First-principles data

Q: What does LAK on r2SCAN geometries give for a Zn atom (with a share of the trapped electrons; neighbours O at 1.97, 1.99 and 2.17 Å; nearest metal Ga at 2.66 Å; 1.49 Å from the defect) at an O vacancy (charge 0; the missing O was bonded to 1 Ga and 2 Zn; nearest metals Zn at 1.5 Å, Ga at 1.7 Å, Zn at 1.9 Å, Zn at 3.2 Å and Zn at 3.5 Å) in a-InGaZnO$_4$ cooled at a rate of 3 × 10¹² K/s (remark: such values missed their lab check; a learned potential made the glass)?
A: The ⁶⁷Zn quadrupolar coupling constant C_Q is 13.8 MHz and the asymmetry parameter η of the electric field gradient tensor is 0.42.